Calculated properties

With r2SCAN, we obtain for Mg3Pb3Zn2S8 (space group #12) (lattice fixed to that of Mg3Cd3Zn2S8) a hole mass (harmonic mean over directions) of 0.499 m_e.